MgCs3H5 (space group I4/mcm, No. 140), Mg-site Sb, sublattice concentration 1/4 by vdW-DF2 (remark: doubtful: it includes the strain energy of another functional's geometry) -> substitutional energy 3.38 eV
Rb2P2MnS6 (space group P21/c), (010) surface, 12.2 Å film by PBEsol -> theoretical bandgap energy 0.92 eV
L12 Al3Ti, Al-site Pb, sublattice concentration 1/24 by rVV10 (remark: doubtful: it includes the strain energy of another functional's geometry) -> substitutional energy 2.53 eV
Zn2GeO4 (space group R-3, No. 148) by r2SCAN+D3(BJ)-ATM -> average high-frequency dielectric constant 3.295, direction-averaged n(0) 1.815, optical anisotropy Δn (n_e − n_o) 0.035; vs experiment: refractive index 1.769 (hexagonal, at 589 nm, in the basal plane)
fcc PuH2, neutral missing H atom, calculated in a cell of 24 atoms by PBEsol (remark: not the ground state) -> mean radial shift ⟨Δr⟩ of the defect's first neighbours (negative if inward) -0.004 Å, largest host-atom relaxation distance 0.004 Å
Al3Ag4 (space group R-3m, No. 166) by LDA -> N(E) within ~0.2 eV of E_F 0.255 states/eV per atom
Pb3S2Se (space group Immm, No. 71) by PET-OMat-S (machine-learned potential) -> polycrystalline shear modulus in the Voigt-Reuss-Hill approximation 24.15 GPa, E_Hill 62.39 GPa, Poisson's ratio (Voigt–Reuss–Hill average) 0.291, polycrystalline P-wave velocity 3.299 km s⁻¹, S-wave velocity of the polycrystalline material 1.790 km s⁻¹, θ_D from the mean sound velocity 195.6 K
Zn3Hg2S4Se (010) (space group Cm, No. 8), d_slab = 7.9 Å by vdW-DF-cx (remark: doubtful: it includes the strain energy of another functional's geometry) -> surface formation energy 0.56 J/m^2
GaPd2Ba (10-10) (space group P63/mmc, No. 194), d_slab = 11.4 Å by HSE06 -> N(E) within ~0.2 eV of E_F 0.557 states/eV per atom
WNb2S6 (space group C2/m, No. 12), sheet, 2 monolayers by HSE06+D3(BJ) -> theoretical bandgap energy 0.00 eV
ilmenite-type SnCaO3, Sn-site Au, 12.5% Au doping by PBEsol -> net spin magnetisation per cell 1 Bohr magnetons, largest local magnetic moment (spin contribution) 0.337 Bohr magnetons
Rh3Nb (311) (space group Pm-3m, No. 221), d_slab = 4.6 Å by LDA (remark: doubtful: it includes the strain energy of another functional's geometry) -> surface formation energy 3.28 J/m^2